* amorphous InGaZnO4 of low density (4.75 g/cm³), Ga atom (bonded to 4 O at 1.81 to 1.93 Å), defect-free, quenched sample 1: HSE06 on r2SCAN geometries (remark: such values missed their lab check; a learned potential made the glass) quadrupole coupling C_Q of ⁷¹Ga 18.9 MHz
* glassy Ga₂O₃, Ga atom (bonded to 4 O at 1.83 to 1.87 Å) (the highest in coupling of 3 such), defect-free, quenched sample 1: r2SCAN with semicore states (remark: such values missed their lab check; a learned potential made the glass) quadrupole coupling C_Q of ⁷¹Ga -14.3 MHz